Calculated properties

1. Ni2Ga in #194, (11-22) facet, non-spin-polarized: r²SCAN surface energy σ 2.02 J/m²
2. As2Te2S in C2/m, (001) surface: r2SCAN+rVV10 surface energy σ 0.24 J/m²
3. ordered MgSiAs1.5P0.5 in #5: HSE computed band gap E_g 1.83 eV
4. MgBeSn2P4 in I-4: HSE computed smallest valence-to-conduction band separation at the same k-point 1.95 eV, computed band-gap energy (incl. SOC) 1.86 eV
5. K9Y3Si12O32F2 in #2: HSE computed band gap E_g 6.48 eV
6. Ir2NbAl in #123, (1 0 3) facet: r²SCAN WF 4.73 eV
7. Sc5Sb2 in #63, compare: mixture: RPBE against the same mixture relaxed again E_RPBE(compound) − E_RPBE(competing-phase mixture) 16 meV/atom
8. LBO (LiB3O5) in Pna21: derived from HSE06, and from the study of self-trapping (r2SCAN, with the carrier's self-interaction removed), with any spin-orbit correction computed bandgap with any SOC correction, minus the depth of the electron polaron level 4.27 eV